Simulation summary

| crystal | system | method | remark | energy relative to AbA BaB stacking at -2 V/nm [meV per unit cell] | energy relative to AbA BaB stacking at -1 V/nm [meV per unit cell] | energy relative to AbA BaB stacking at -0.4 V/nm [meV per unit cell] | energy relative to AbA BaB stacking at 0 V/nm [meV per unit cell] | energy relative to AbA BaB stacking at 0.4 V/nm [meV per unit cell] | energy relative to AbA BaB stacking at 1 V/nm [meV per unit cell] |
|---|---|---|---|---|---|---|---|---|---|
| antiparallel bilayer of MoSe2 on WSe2 midway between AbA BaB and AbA CbC stacking | sites lettered from the bottom, anions in capitals, strained to a common lattice, in an applied vertical field D/ε0, positive upward, atoms held fixed | rev-vdW-DF2 | not checked against measurements | 26.04 | 26.04 | 26.03 | 26.02 | 26.01 | 25.99 |